Q: What does r²SCAN+U give for MoGa2CaO6 (No. 15)?
A: The gap slope with pressure is 5.2 meV/GPa, the theoretical gap slope with log volume is -0.82 eV, the theoretical least direct gap slope with log volume is -0.82 eV, the log moment slope with log volume is 0.25 and the hydrostatic bulk modulus is 157 GPa.